Computed values

| crystal | theory | activation energy for O2 dissociation [eV] | adsorption energy of dissociatively adsorbed O2 [eV] |
|---|---|---|---|
| O2 on Ag(111), bare | the mean of r2SCAN and BEEF-vdW | 0.90 | -0.474 |